First-principles data

CoLaGe(100) (P4/nmm) by PET-MAD (on structures that it relaxed, not DFT) => dissociative adsorption barrier of gas-phase NH3 (MLIP, on MLIP-relaxed structures) 0.00 eV, MLIP activation barrier E_a for dissociation of adsorbed NH3 at MLIP-optimized geometries 0.52 eV